DFT results

formula	symmetry	system	functional	remark	electron effective mass [m_0]
ordered GaSe0.5S0.5	P-6m2	uniaxial strain ε = -2.4% along [1-100]	PBE+D3(BJ)	doubtful	0.55
PbZnSe2	P3m1	at 2 GPa	DFT-PBE	-	0.35
AgGaSeS	I212121	-	DFT (LDA)	-	0.07
cubic trilithium bismuthide	-	uniaxial strain ε = -0.75% along [111]	LDA (VWN)	-	0.36